First-principles data

compound  system  theory  remark  log10 of the uptake rate ratio of Cu(111) to SiOCH at 250 °C
Cu(111) (bare) versus SiOCH, represented by methylated amorphous SiO2 with 2.8 Si–CH3 and 1.4 OH per nm²  initial uptake of bis(ethylcyclopentadienyl)ruthenium after the inhibitor butanethiol (100 Pa; a full layer wherever it stays), precursor at 10 Pa  transition-state theory on rev-vdW-DF2//r²SCAN+rVV10 (no better than guessing on published processes)  this method missed its lab check on sticking probabilities; first steps on ideal surfaces, not a film's selectivity; one patch of a glass that a learned potential made; the slab may have a lower form; this approach missed its lab check on selectivity; uptake on Cu(111) is rough; uptake on SiOCH may be too high  -14.4